First-principles data

With r²SCAN+rVV10, we obtain for an antipolar o-ZrO2 (201) film (Pbca, freestanding, 8 cation layers thick) (clean slab, indexed to a 10.1 × 5.3 × 5.1 Å bulk cell) (remark: not checked against measurements) an E_surf (mean of both faces) of 1.76 J/m^2, a total energy relative to the bulk m-phase (P21/c) of 539.4 meV per cation, a bulk energy difference ΔE, parent phase minus monoclinic (P21/c) phase of 21.0 meV per cation and a magnitude of the vacuum-level offset between the two faces of 0.00 eV.

Calculations on an isolated slab with 6 metal-atom layers built from bulk P42/nmc HfO2 in the (001) orientation (2 adsorbed HCl per face per 25 Å² surface unit cell, indices based on a 3.6 × 3.6 × 5.2 Å unit cell) with r²SCAN+rVV10 (remark: not checked against measurements) yield an E_surf (mean of both faces, relative to the crystal and free HCl at 0 K) of -0.15 J/m^2, an energy with respect to the bulk monoclinic (P21/c) phase and isolated HCl at 0 K of 88.0 meV per cation, a bulk energy difference ΔE, parent phase minus monoclinic (P21/c) phase of 127.8 meV per cation and an E_ads per HCl on the clean slab (negative if exothermic) of -1.527 eV.

With one-shot HSE06 on r²SCAN+rVV10 orbitals and geometries, we obtain for a substrate-free Hf0.5Zr0.5O2 film 5 cation layers thick, cut parallel to the (111) plane of the monoclinic P21/c crystal (alternating Hf and Zr planes, 4 H2O adsorbed per 49 Å² cell on each surface) (remark: the same calculation in r2SCAN+rVV10 missed its lab check) an E_surf (mean of both faces, relative to the crystal and free H2O at 0 K) of -0.07 J/m^2 and an E_ads per H2O on the clean slab (negative if exothermic) of -1.041 eV.

Calculations on the orthorhombic iridium silicide IrSi(201) surface (space group Pnma) (outer planes as cut: Ir/IrSi/IrSi/Ir at depths of 0.0/0.2/1.2/1.5 Å, axes: 5.6 × 3.3 × 6.3 Å) with rev-vdW-DF2 (remark: not checked against measurements) yield an E_surf (at mid-range chemical potentials) of 2.89 J/m^2, an E_surf (Si-poor limit) of 2.76 J/m^2 and an E_surf (Si-rich limit) of 3.03 J/m^2.

With one-shot HSE06 on r²SCAN+rVV10 orbitals and geometries, we obtain for a free-standing wurtzite (P6_3mc) AlN(10-10) slab with 2 cation layers (nothing adsorbed on either face) (remark: not checked against measurements; it may have no barrier to the lower form; only metastable) an E_surf (mean of both faces) of 2.19 J/m^2 and a ΔE vs. bulk WZ (P63mc) of 1056.0 meV per cation.

With r²SCAN+rVV10, we obtain for a theta-Al2O3 (001) slab model (space group C2/m, 6 cation layers, no substrate) (indexed using lattice parameters 11.8, 2.9 and 5.6 Å, applied biaxial strain of +2%, nothing adsorbed) (remark: not checked against measurements) an E_surf (mean of both faces, relative to the equally strained crystal) of 2.10 J/m^2, an energy relative to the bulk α (corundum, R-3c) phase without strain of 490.5 meV per cation, an energy of the equally strained crystal that it was cut from relative to the bulk α (corundum, R-3c) phase without strain of 102.0 meV per cation and a magnitude of the vacuum-level offset between the two faces of 0.00 eV.

Calculations on an isolated slab of 7 cation layers cleaved from bulk rutile GeO2 (P42/mnm) along the (001) plane (nothing adsorbed on either face) with LDA on r²SCAN+rVV10 geometries (remark: not checked against measurements) yield an E_surf (mean of both faces) of 2.55 J/m^2, a relative energy with respect to the bulk rutile phase (P42/mnm) of 880.8 meV per cation and a magnitude of the vacuum-level offset between the two faces of 0.00 eV.

With r²SCAN+rVV10, we obtain for a free-standing (100) film of 12 cation layers cut from rock salt (Fm-3m) GaN (bare) (remark: not checked against measurements) an E_surf (mean of both faces) of 1.40 J/m^2, a ΔE vs. bulk WZ (P63mc) of 997.5 meV per cation, an energy of the crystal that it was cut from relative to the bulk wurtzite (P63mc) phase of 867.8 meV per cation and a magnitude of the vacuum-level offset between the two faces of 0.00 eV.

With r²SCAN+rVV10//rev-vdW-DF2, we obtain for the (001) surface of ScSi (space group Cmcm) (axes: 4.0 × 9.9 × 3.7 Å) (remark: not checked against measurements) an E_surf of 1.64 J/m^2.

Calculations on an isolated slab of 8 cation layers cleaved from bulk rutile TiO2 (P42/mnm) along the (100) plane (nothing adsorbed on either face) with HSE06 on r²SCAN+rVV10 geometries (remark: not checked against measurements) yield an E_surf (mean of both faces) of 0.77 J/m^2 and a magnitude of the vacuum-level offset between the two faces of 0.01 eV.

Calculations on a free-standing (110) film of 7 cation layers cut from zinc blende (F-43m) ZnO (clean slab, indexed to a 4.5 × 4.5 × 4.5 Å bulk cell) with r²SCAN on r²SCAN+rVV10 geometries (remark: not checked against measurements) yield an E_surf (mean of both faces) of 1.16 J/m^2, a ΔE vs. bulk WZ (P63mc) of 319.0 meV per cation, an energy of the crystal that it was cut from relative to the bulk wurtzite (P63mc) phase of 17.6 meV per cation and a magnitude of the vacuum-level offset between the two faces of 0.00 eV.

With optB88-vdW//rev-vdW-DF2, we obtain for the (110) surface of Mo3Al (space group Pm-3n) (outer planes as cut: Al2/Mo2/Mo2/Mo2 at depths of 0.0/0.9/1.8/2.6 Å) (remark: not checked against measurements) an E_surf (at mid-range chemical potentials) of 2.35 J/m^2.